First-principles data

With r²SCAN, we obtain for V6GeP (space group Pm-3) a mean Bader atomic volume of vanadium of 11.1 Å3, a mean Bader atomic volume of germanium of 17.7 Å3 and a mean Bader atomic volume of phosphorus of 17.4 Å3.
With r2SCAN+U shifted to the HSE06 gap, we obtain for clinopyroxene CaMnSi2O6 a refractive index at 589 nm at 36° to the c axis of 1.70, a refractive index at 589 nm for light polarized along b of 1.72 and a refractive index at 589 nm in a direction 51° from the a axis of 1.74. In experiments on CaMnSi2O6 (C2/c), the refractive index is 1.71 (johannsenite, at 589 nm, least principal value).
With r2SCAN+rVV10, we obtain for monoclinic Ra2NiSb2 (space group C2/m) a N_6d(E_F) of Ra in states/(eV·Ra atom) of 0.25, a N_3d(E_F) of Ni in states/(eV·Ni atom) of 1.47, a N_5s(E_F) of Sb in states/(eV·Sb atom) of 0.017 and a N_5p(E_F) of Sb in states/(eV·Sb atom) of 0.57.
Calculations on rhombohedral Na3Np3GeS8 (space group R-3m) with r²SCAN yield a Ge–S nearest-neighbor distance of 2.70 Å, a Np–S nearest-neighbor distance of 2.73 Å and a Na–S nearest-neighbor distance of 2.90 Å.
With r²SCAN, we obtain for monoclinic Hf4NS5 (space group C2/m) an interband ε_2 at 3 eV of 8.3 and an interband ε_2 at 5 eV of 5.1.
Calculations on tetragonal TiIrPdAl (space group I-4m2) with r²SCAN yield a mean Bader atomic volume of titanium of 9.1 Å3, a mean Bader atomic volume of iridium of 24.2 Å3, a mean Bader atomic volume of palladium of 18.3 Å3 and a mean Bader atomic volume of aluminum of 6.3 Å3.
With r2SCAN+U, we obtain for monoclinic Fe3OF5 (space group Pm) a computed band-gap energy of 0.52 eV.
With r²SCAN, we obtain for monoclinic In7Sn3 (space group C2/m) a Sn 5p electron count per atom (filled states) of 2.5 and a normalized first moment of the occupied Sn 5p projected density of states about E_F of -2.94 eV.